Calculations on 1T-PtTe2 (+1% biaxial strain in the (10-10) plane) with PBE+D3(BJ) yield a density of states within about 0.2 eV of the Fermi level of 0.436 states/eV per atom, an energy relative to the unstrained cell of 1.764 meV/atom and a mean in-plane stress, positive in tension of 1.204 GPa.
Calculations on orthorhombic Ag1 O1 Sc1 Se1 (Pmm2) with LDA yield a density of states within about 0.2 eV of the Fermi level of 0.221 states/eV per atom and a mean Fermi velocity of 6.886 10⁵ m/s.
With r²SCAN+D4, we obtain for RbAu5 (P6/mmm) (+3.6% shear strain between [1-100] and [11-20]) a density of states within about 0.2 eV of the Fermi level of 0.206 states/eV per atom.
With GGA-PBE, we obtain for hexagonal Cu3 Sn1 (P63/mmc) (remark: doubtful) a density of states within about 0.2 eV of the Fermi level of 0.289 states/eV per atom.
Calculations on L10 MnGa (P4/mmm) with AM05 yield a density of states within about 0.2 eV of the Fermi level of 0.505 states/eV per atom, a mean Fermi velocity of 4.923 10⁵ m/s, a spin polarisation near the Fermi level of -30.99 % and a largest spin moment on one atom of 2.530 μB.
Calculations on rhombohedral Hf1 Si2 Ta1 (R-3m) with GGA-PBEsol yield a density of states within about 0.2 eV of the Fermi level of 0.542 states/eV per atom and a mean Fermi velocity of 4.745 10⁵ m/s.
With r²SCAN+rVV10, we obtain for PbGe (F-43m) (+1.6% uniaxial strain along [111], other dimensions held) a density of states within about 0.2 eV of the Fermi level of 0.147 states/eV per atom, an energy relative to the unstrained cell of 2.076 meV/atom and a uniaxial stress, positive in tension of 1.321 GPa.
Calculations on tetragonal Bi (P4/nmm) (at 1.5 GPa) with optB88-vdW yield a density of states within about 0.2 eV of the Fermi level of 0.583 states/eV per atom.